Computed values

With r2SCAN+rVV10, we obtain for tetragonal ZrCs2IBr5 in I4mm a basal-plane hole effective mass of 1.7 m_0 and a hole effective mass along the c axis of 0.77 m_0.
Calculations on PbMnO3 in Pm-3m with HSE06 hybrid DFT yield a maximum absolute local magnetic moment on Mn (atomic-sphere integration) of 2.71 μB.